Simulation summary

1. bare Cu(100), surface Cu atom (bonded to 8 Cu, and to C of the adsorbate; 0.1 Å above the adsorbate-free surface's top heavy atom; one of 2 alike) beside reacted MgCp2 (split into C5H5Mg (on Cu) and C5H5 (on Cu)), coverage 0.99 per nm²: PBEsol ΔSCF on r²SCAN+rVV10 geometries (remark: its lab check passed, but had no case like this; other products may be lower) core-level Cu 2p3/2 binding energy (from the Fermi level, calibrated to one measured line) 932.65 eV, core-level Cu 2p3/2 binding-energy shift (relative to the substrate's own line) -0.16 eV